Q: What does r²SCAN + T-matrix and Boltzmann transport give for Ti on the C site in 4H-silicon carbide (4H polytype, hexagonal (h) C site, charge +1, 1 unpaired electron, Ti relaxed off the site, like an interstitial beside a vacancy, no free-carrier scattering, averaged over directions) (remark: this method missed its lab check on dopants that give free carriers; the defect's scattering is probably a little low; leaves out scattering by the defect's spin or reorientation)?
A: The lattice thermal conductivity (LTC) with 1 × 10^17 defects/cm^3 at T = 300 K is 427 W m⁻¹ K⁻¹, the lattice thermal conductivity (LTC) with 1 × 10^18 defects/cm^3 at T = 300 K is 410 W m⁻¹ K⁻¹, the lattice heat conductivity for 1 × 10¹⁹ defects per cubic centimeter at 300 K is 316 W m⁻¹ K⁻¹ and the lattice contribution to the thermal conductivity at 300 K with 1 × 10²⁰ defects per cm³ is 160 W m⁻¹ K⁻¹.

Task: estimate the r²SCAN + T-matrix and Boltzmann transport result for Sn on the Te site in ZnTe (zinc telluride) (charge -2, no free-carrier scattering, 1e20 defects/cm³) (remark: this method missed its lab check on dopants that give free carriers; the defect's scattering is probably a little low; the change in the bonds probably reaches beyond the atoms calculated).
Answer: lattice thermal conductivity κL at 300 K for a boundary mean free path of 20 nm 2.44 W m⁻¹ K⁻¹, lattice thermal conductivity κL at 300 K for a boundary mean free path of 100 nm 4.97 W m⁻¹ K⁻¹ and lattice thermal conductivity κL at 300 K for a boundary mean free path of 1000 nm 9.75 W m⁻¹ K⁻¹

Task: estimate the HSE06 (partly with r²SCAN force constants) + T-matrix and Boltzmann transport result for Mn on Ga's site in α-Ga2O3 (R-3c) (charge +1, 3 unpaired electrons, no free-carrier scattering, 1e20 defects/cm³, averaged over directions) (remark: the same calculation in r2SCAN missed its lab check on dopants that give free carriers; leaves out scattering by the defect's spin or reorientation).
Answer: κ_lat at 300 K with the defects modeled as pure mass disorder 14.6 W m⁻¹ K⁻¹

Task: estimate the HSE06 (partly with r²SCAN force constants) + T-matrix and Boltzmann transport result for Co on the In site in rhombohedral ZnInGaO4 (indium gallium zinc oxide) (No. 160) (ordered model, charge +1, 1 unpaired electron, no free-carrier scattering, 1e20 defects/cm³, averaged over directions) (remark: the same calculation in r2SCAN missed its lab check on dopants that give free carriers; the defect's scattering is probably a little low; leaves out scattering by the defect's spin or reorientation; the change in the bonds probably reaches beyond the atoms calculated; the real, disordered material conducts heat much less well).
Answer: lattice thermal conductivity κL at 300 K for a boundary mean free path of 20 nm 5.27 W m⁻¹ K⁻¹, lattice thermal conductivity κL at 300 K for a boundary mean free path of 100 nm 9.22 W m⁻¹ K⁻¹ and lattice thermal conductivity κL at 300 K for a boundary mean free path of 1000 nm 15.4 W m⁻¹ K⁻¹

Q: What does PBEsol (partly with r²SCAN force constants) + T-matrix and Boltzmann transport give for W on Ga's site in wurtzite GaN (P63mc) (charge +1, 2 unpaired electrons, no free-carrier scattering, 1e20 defects/cm³, averaged over directions) (remark: the same calculation in r2SCAN missed its lab check on dopants that give free carriers; leaves out scattering by the defect's spin or reorientation; from a small supercell, whose images affect the defect strongly)?
A: The κ_lat at 300 K with the defects modeled as pure mass disorder is 110 W m⁻¹ K⁻¹.

Q: What does HSE06 (partly with r²SCAN force constants) + T-matrix and Boltzmann transport give for interstitial C in zinc-blende GeSi (F-43m) (ordered model, charge +1, 1 unpaired electron, no free-carrier scattering) (remark: the same calculation in r2SCAN missed its lab check on dopants that give free carriers; leaves out scattering by the defect's spin or reorientation; from a small supercell, whose images affect the defect strongly; the real, disordered material conducts heat much less well)?
A: The lattice thermal conductivity (LTC) with 1 × 10^17 defects/cm^3 at T = 300 K is 132 W m⁻¹ K⁻¹, the lattice thermal conductivity (LTC) with 1 × 10^18 defects/cm^3 at T = 300 K is 125 W m⁻¹ K⁻¹, the lattice heat conductivity for 1 × 10¹⁹ defects per cubic centimeter at 300 K is 95.4 W m⁻¹ K⁻¹, the lattice contribution to the thermal conductivity at 300 K with 1 × 10²⁰ defects per cm³ is 47.3 W m⁻¹ K⁻¹ and the κL at 300 K with 1 × 10²¹ defects/cm³ is 17.5 W m⁻¹ K⁻¹.

Q: What does r²SCAN + T-matrix and Boltzmann transport give for Sb on Mg's site in MgO (Fm-3m) (charge -1, no free-carrier scattering, 1e20 defects/cm³) (remark: this method missed its lab check on dopants that give free carriers; the defect's scattering is probably a little low; may not be converged in the phonon mesh)?
A: The lattice thermal conductivity κL at 300 K for a boundary mean free path of 20 nm is 13.4 W m⁻¹ K⁻¹, the lattice thermal conductivity κL at 300 K for a boundary mean free path of 100 nm is 18.0 W m⁻¹ K⁻¹ and the lattice thermal conductivity κL at 300 K for a boundary mean free path of 1000 nm is 20.9 W m⁻¹ K⁻¹.

Task: estimate the r²SCAN + T-matrix and Boltzmann transport result for Ar in an interstitial position in diamond (carbon) (neutral, 1e20 defects/cm³) (remark: this method missed its lab check).
Answer: lattice thermal conductivity κL at 300 K for a boundary mean free path of 20 nm 58.9 W m⁻¹ K⁻¹, lattice thermal conductivity κL at 300 K for a boundary mean free path of 100 nm 147 W m⁻¹ K⁻¹ and lattice thermal conductivity κL at 300 K for a boundary mean free path of 1000 nm 276 W m⁻¹ K⁻¹

Task: estimate the HSE06 (partly with r²SCAN force constants) + T-matrix and Boltzmann transport result for As on the O site in rutile tin dioxide (charge +3, As relaxed off the site, like an interstitial beside a vacancy, no free-carrier scattering, 1e20 defects/cm³, averaged over directions) (remark: the same calculation in r2SCAN missed its lab check on dopants that give free carriers; the defect's scattering is probably a little low).
Answer: lattice thermal conductivity κL at 300 K for a boundary mean free path of 20 nm 8.01 W m⁻¹ K⁻¹, lattice thermal conductivity κL at 300 K for a boundary mean free path of 100 nm 11.7 W m⁻¹ K⁻¹ and lattice thermal conductivity κL at 300 K for a boundary mean free path of 1000 nm 16.2 W m⁻¹ K⁻¹

Q: What does r²SCAN + T-matrix and Boltzmann transport give for Fe in an interstitial position in alpha-alumina (charge +3, 1 unpaired electron, no free-carrier scattering, 1e20 defects/cm³) (remark: this method missed its lab check on dopants that give free carriers; the defect's scattering is probably a little low; leaves out scattering by the defect's spin or reorientation)?
A: The 300 K lattice thermal conductivity k⊥c is 28.2 W m⁻¹ K⁻¹ and the κph(300 K) along c is 29.2 W m⁻¹ K⁻¹.